{"formula": "Nb2CN", "sg": "Fd-3m", "xc": "r²SCAN", "remark": "doubtful", "total-energy difference E − E(ordered R3̄m) [meV atom⁻¹]": 7.553}
{"formula": "Pd₃As₂Se₂", "sg": "C2/m", "case": "shear strain of +3.6% between the [010] and [001] directions", "xc": "MACE-MPA-0 (machine-learned potential)", "E_strain [meV atom⁻¹]": 0.830, "τ [GPa]": 0.376}
{"formula": "AuAg9In2", "sg": "Cmmm", "case": "at 3 GPa", "xc": "r²SCAN", "longest In–neighbour distance in the first coordination sphere [Å]": 2.971, "relative volume change [%]": -2.757}
{"formula": "RuCo2Ni2Si10", "sg": "I4mm", "xc": "PET-MAD-S 1.6 (machine-learned potential)", "average volume per atom [Å³ per atom]": 13.2}